Simulation summary

Compound  Space group  System  Theory  Remark  Result
W2VCrN4  Pmm2  +2% uniaxial strain along [100]  PW91  -  density of states within about 0.4 eV of the Fermi level 0.556 states/eV per atom
monoclinic Ba₂Ni₅Ge₄  C2/m, #12  -  rev-vdW-DF2  -  density of states within about 0.4 eV of the Fermi level 0.595 states/eV per atom
monoclinic W₃MoS₄Te₄  Pm, #6  -  r2SCAN+rVV10  -  density of states within about 0.4 eV of the Fermi level 0.277 states/eV per atom
monoclinic Co₄IrSi₁₀  C2/m, #12  -  PBE  -  density of states within about 0.4 eV of the Fermi level 0.360 states/eV per atom
trigonal Hf₃Zr₃Al₆C₁₀  P3m1, #156  -  PW91  -  density of states within about 0.4 eV of the Fermi level 0.091 states/eV per atom
rhombohedral MoCo  R3̄m, #166  +1.5% isotropic strain within the (0001) plane  PBEsol  -  density of states within about 0.4 eV of the Fermi level 1.190 states/eV per atom; largest spin moment on one atom 0.938 μB
tetragonal Na₂FeCdAs₂  P4̄m2, #115  ferromagnetic  PBE  -  density of states within about 0.4 eV of the Fermi level 0.642 states/eV per atom; spin polarisation near the Fermi level -64.13 %; largest spin moment on one atom 2.861 μB
TiVO4  P21/c  -1% biaxial strain in the (001) plane  PBEsol  -  density of states within about 0.4 eV of the Fermi level 0.445 states/eV per atom; spin polarisation near the Fermi level 77.18 %; largest spin moment on one atom 0.907 μB; energy relative to the unstrained cell 2.764 meV/atom; mean in-plane stress, positive in tension -4.103 GPa
cubic MgCuMn₄O₈  F4̄3m, #216  -  MS2  doubtful  density of states within about 0.4 eV of the Fermi level 0.480 states/eV per atom; spin polarisation near the Fermi level -99.84 %
delta-MoN  P6₃mc, #186  -  r2SCAN+D3(BJ)+SOC  -  density of states within about 0.4 eV of the Fermi level 0.371 states/eV per atom
Ru2TiAl3  Pmmm  -  rev-vdW-DF2  -  density of states within about 0.4 eV of the Fermi level 0.585 states/eV per atom
trigonal TiTa₇Al₂C₆  P3m1, #156  biaxially strained by -1.5% in the (0001) plane, cell otherwise fixed  r2SCAN  -  density of states within about 0.4 eV of the Fermi level 0.241 states/eV per atom; energy relative to the unstrained cell 11.39 meV/atom; mean in-plane stress, positive in tension -9.762 GPa